DFT results

We ran optB88-vdW on Pb₆SeS₅(010) in C2/m, no. 12 (6.4 Å thin film) (remark: doubtful: it includes the strain energy of another functional's geometry) and found that its γ_surf is 0.73 J/m².
When alpha-NaS(10-10) (4.4 Å thin film) is calculated with PBE, the γ_surf is 0.38 J/m².
When the (100) surface of CdHfAs2O8 in I-4m2 (6.9 Å film) is calculated with PBEsol, the γ_surf is 0.50 J/m².
We ran vdW-DF-cx on the (100) surface of Pd4S in P-421c (5.2 Å film) (remark: doubtful: it includes the strain energy of another functional's geometry) and found that its γ_surf is 1.46 J/m².
When Cu₂HfP₂(0001) in P-3m1, no. 164 (6.1 Å thin film) is calculated with PBEsol, the γ_surf is 0.79 J/m².
When TiCoCuAl(110) in Pmm2, no. 25 (4.4 Å thin film) is calculated with LDA (remark: doubtful: it includes the strain energy of another functional's geometry), the γ_surf is 1.85 J/m².
We ran PET-OMAD-S (machine-learned potential) on CuAu-type NaBi(110) (7.2 Å thin film) and found that its γ_surf is 0.43 J/m².
We ran PBE on B2 CoTi(110) in Pm-3m, no. 221 (10.5 Å thin film) and found that its γ_surf is 1.80 J/m².
We ran PBE on the (110) surface of Zr5CN4 in I4/mmm (6.9 Å film) and found that its γ_surf is 1.38 J/m².
When HgTe(110) in F-43m, no. 216 (11.8 Å thin film) is calculated with PBE, the γ_surf is 0.12 J/m².
We ran PBEsol on the (110) surface of Hf2RuNi in P4/mmm (4.5 Å film) and found that its γ_surf is 1.88 J/m².
When InGaSb₂(11-20) in P3m1, no. 156 (6.8 Å thin film) is calculated with PBE+D3 (remark: doubtful: it includes the strain energy of another functional's geometry), the γ_surf is 0.48 J/m².
We ran PBEsol on C11b WSi₂(110) (9.1 Å thin film) and found that its γ_surf is 2.52 J/m².
When HfSiC₂(11-20) in P6₃mc, no. 186 (8.4 Å thin film) is calculated with PBEsol, the γ_surf is 1.68 J/m².
When 4H-Ag(0001) in P6₃/mmc, no. 194 (7.0 Å thin film) is calculated with PBEsol, the γ_surf is 1.03 J/m². When Ag (Fm-3m) is measured, the mean surface energy is 1.14 J/m² (crystal-vapour).
We ran r2SCAN+rVV10 on wurtzite CdO(11-20) in P6₃mc, no. 186 (3.6 Å thin film) (remark: doubtful: it includes the strain energy of another functional's geometry) and found that its γ_surf is 0.83 J/m². When CdO (Fm-3m) is measured, the mean surface energy is 0.5 J/m² (rough surface enthalpy from heat of dissolution of powder, heat of solution calorimetry).
We ran r2SCAN on the (10-10) surface of Na3LiI4 in R-3m (3.9 Å film) (remark: doubtful: it includes the strain energy of another functional's geometry) and found that its γ_surf is 0.22 J/m².
We ran PW91 on NaBiSeTe(11-20) in R3m, no. 160 (8.7 Å thin film) (remark: doubtful: it includes the strain energy of another functional's geometry) and found that its γ_surf is 0.30 J/m².
When ZrTiO₄(001) in P2/c, no. 13 (5.1 Å thin film) is calculated with rigid-ion Morse (force field), the γ_surf is 1.44 J/m².
We ran PBEsol on the (010) surface of In3GaAs2Sb2 in Cm (4.4 Å film) and found that its γ_surf is 0.42 J/m².
We ran PBE on In₃Sn₂(110) in C2/m, no. 12 (13.8 Å thin film) and found that its γ_surf is 0.31 J/m².
When Hf₃ZrCN₃(11-20) in R3m, no. 160 (8.1 Å thin film) is calculated with PET-OMAD-S (machine-learned potential), the γ_surf is 3.04 J/m².
We ran PBEsol on the (110) surface of HfZrN2 in P4/mmm (6.9 Å film) (remark: doubtful: it includes the strain energy of another functional's geometry) and found that its γ_surf is 1.68 J/m².
We ran PBE on Ta₂CAl(11-20) in R-3m, no. 166 (9.2 Å thin film) (remark: doubtful: it includes the strain energy of another functional's geometry) and found that its γ_surf is 2.48 J/m².
When LaYO₃(11-20) in P3m1, no. 156 (7.6 Å thin film) is calculated with PET-OMAD-S+D3(BJ) (machine-learned potential), the γ_surf is 1.42 J/m².
When wurtzite ZnSe(10-10) in P6₃mc, no. 186 (13.8 Å thin film) is calculated with PBEsol, the γ_surf is 0.37 J/m². In the lab, ZnSe (F-43m) shows a surface energy of 0.6 J/m² ((110) face, fracture energy, fracture experiments).
We ran PET-OMat-S (machine-learned potential) on InAl₂Sb₃(100) in Imm2, no. 44 (4.4 Å thin film) and found that its γ_surf is 0.39 J/m².
When Al₅P₂As₂Sb(010) in Imm2, no. 44 (8.1 Å thin film) is calculated with PET-OMat-S (machine-learned potential), the γ_surf is 0.68 J/m².
When TaNbC₂(11-20) in R-3m, no. 166 (7.9 Å thin film) is calculated with PBE, the γ_surf is 3.21 J/m².
When InBTeF₄(110) in F-43m, no. 216 (5.4 Å thin film) is calculated with r2SCAN+SOC (remark: doubtful: it includes the strain energy of another functional's geometry), the γ_surf is -0.26 J/m².
We ran PBEsol on LaSO(110) in Cmce, no. 64 (8.0 Å thin film) and found that its γ_surf is 0.97 J/m².
When TiNbRu₂(110) in P4/mmm, no. 123 (4.3 Å thin film) is calculated with PBEsol, the γ_surf is 2.43 J/m².